First-principles data

gaseous SiF2(NHMe), name: difluoro(methylamido)silicon by ωB97X-D3(BJ) => central atom–ligand distance d(Si–F) 1.603 angstrom, interatomic distance d(Si-N) 1.701 angstrom, F–Si–F angle 109 degrees, smallest F–Si–N valence angle 107 degrees, maximum bond angle θ(F-Si-N) 108 degrees
MoF$_{5}$ + SiH$_{2}$Cl$_{2}$ → MoClF$_{4}$ + SiH$_{2}$ClF ligand-exchange transition state in the gas phase, S = 1/2 pathway by ωB97X-D3(BJ) => distance between the Si and F atoms of the bond being made 1.82 angstrom, Si–F Mayer bond order (forming bond) 0.58
gaseous SiF4 by PBE0-D3(BJ) => Si-F bond length (central atom to ligand) 1.561 angstrom, intrinsic atomic orbital charge on the central Si 2.17 e, Bader charge of the central Si atom 3.35 e
first transition state in the aqueous cleavage of the Si-F bond of Si(OSiH3)3-F (a cluster model of fluorinated SiO2) by water, 3 further explicit waters, in pure water, associative path; at this point: Si-O forms by B3LYP-D4/C-PCM => Si–F(leaving group) distance 1.652 angstrom, absolute value of the imaginary frequency 121 cm-1, internuclear distance of the nascent Si–O bond 2.315 angstrom, forming bond–leaving group bond angle 179 degrees
second transition state in the aqueous cleavage of the Si-F bond of Si(OSiH3)3-F (a cluster model of fluorinated SiO2) by water, 3 further explicit waters, in pure water, associative path; at this point: 3 H transfers by B3LYP-D4/C-PCM => Si–F(leaving group) distance 1.755 angstrom, absolute value of the imaginary frequency 618 cm-1
SiH$_{3}$-F(aq), starting species, no attack yet on the dash-marked bond by B3LYP-D4/C-PCM => Si–F(leaving group) distance 1.632 angstrom
saddle point for the gas-phase SiF$_{4}$ + HCOOH → SiF$_{3}$OCHO + HF protonolysis reaction, S = 0 pathway by ωB97X-D3(BJ) => distance between the Si and F atoms of the bond being broken 1.99 angstrom, Mayer bond order (MBO) of the Si–F bond being broken 0.51, distance between the H and O atoms of the bond being broken 1.29 angstrom, Mayer bond order (MBO) of the H–O bond being broken 0.40, distance between the Si and O atoms of the bond being made 1.72 angstrom, Si–O Mayer bond order (forming bond) 0.87
gas-phase association complex of MoOF$_{4}$ and cyclo-(NHSiH$_{2}$NHSiH$_{2}$) preceding formation of MoO(NHSiH$_{2}$NHSiH$_{2}$F)F$_{3}$, singlet; second reactant: a molecular model of a silazane ring of two Si; surface modeled: silicon nitride by ωB97X-D3(BJ) => Si–F separation for the bond created by the reaction 3.12 angstrom, Si–F Mayer BO (bond made in the reaction) 0.00
the third transition state in the aqueous cleavage of the Si-F bond of Si(OSiH3)3-F (a cluster model of fluorinated SiO2) by water, 3 further explicit waters, in pure water, associative path; at this point: H transfer by B3LYP-D4/C-PCM => Si–F(leaving group) distance 1.711 angstrom, absolute value of the imaginary frequency 463 cm-1
gaseous SiFCl2Br, name: bromodichlorofluorosilane by ωB97X-D3(BJ) => interatomic distance d(Si-F) 1.580 angstrom, central atom–ligand distance d(Si–Cl) 2.013 angstrom, interatomic distance d(Si-Br) 2.171 angstrom, angle subtended at Si by Br and Cl 111 degrees, angle subtended at Si by Br and F 109 degrees, Cl–Si–Cl angle 110 degrees
gaseous SiF3(NMe2) by PBE0-D3(BJ) => Si-F bond length (central atom to ligand) 1.576 angstrom, Si-N bond length (central atom to ligand) 1.671 angstrom, intrinsic atomic orbital charge on the central Si 1.99 e, Bader charge of the central Si atom 3.29 e
second transition state in the aqueous cleavage of the Si-F bond of Si(OSiH3)3-F (a cluster model of fluorinated SiO2) by H3PO4, 3 further explicit waters, etchant at 1 mol/L, associative path; at this point: Si-F breaks and H transfer by B3LYP-D4/C-PCM => Si–F(leaving group) distance 2.096 angstrom, absolute value of the imaginary frequency 169 cm-1
first intermediate in the aqueous cleavage of the Si-F bond of Si(OSiH3)2(OH)-F (a cluster model of fluorinated SiO2) by water (helped by HF), 3 further explicit waters, etchant at 1 mol/L, associative path; at this point: adduct by B3LYP-D4/C-PCM => Si–F(leaving group) distance 1.715 angstrom
prereaction adduct in the vapor-phase silylation RuF₅ + Si₂H₆ → Ru(SiH₃)F₄ + SiH₃F, 2S + 1 = 4 by ωB97X-D3(BJ) => Si–F separation for the bond created by the reaction 3.06 angstrom, Si–F Mayer BO (bond made in the reaction) 0.00
the intermediate in the aqueous cleavage of the Si-F bond of Si(SiH3)3-F (a cluster model of silicon after a halogen's etch) by OH⁻, 1 further explicit water, etchant at 1 mol/L, associative path; at this point: adduct by B3LYP-D4/C-PCM => Si–F(leaving group) distance 2.322 angstrom, new Si–O bond length 1.726 angstrom, angle subtended at the central atom by the added group and the leaving group 177 degrees
gaseous SiF3(NEt2), name: (diethylamino)trifluorosilane by ωB97X-D3(BJ) => central atom–ligand distance d(Si–F) 1.584 angstrom, interatomic distance d(Si-N) 1.671 angstrom, smallest F–Si–F bond angle 105 degrees, maximum F-Si-F angle 110 degrees, smallest F–Si–N valence angle 110 degrees, maximum bond angle θ(F-Si-N) 116 degrees